Crystal & Space group & System & Method & Remark & Binding energy (positive for attraction) [eV] \\
\hline
copper (Cu) & #225 & interstitial H paired with Cl substituting for Cu, 108-site supercell, pair separation 3.11 Å, 3 common host neighbors, H coordinated by 6 Cu & r2SCAN & not checked against measurements & 0.057 \\